DFT results

1. CuPt-ordered GaAlAs2 (R3m): PET-OMAD-S (machine-learned potential) mean atomic volume 23 Å^3/atom
2. orthorhombic GdScO₃, -0.8% uniaxial strain parallel to [010]: DFT (r2SCAN) hole eff. mass (directional harmonic avg.) 1.007 m_e, max. atomic spin moment ms 6.754 μ_B